Calculated properties

Formula	Symmetry	Theory	Remark	Mixing energy relative to ZrO$_2$ and SnO$_2$ in the P42/nmc structure [meV per atom]
O$_8$SnZr$_3$	I$\bar{4}$2m	MACE-MPA-0 (machine-learned potential)	doubtful: the cell and its end members may not have kept one structure	-10.37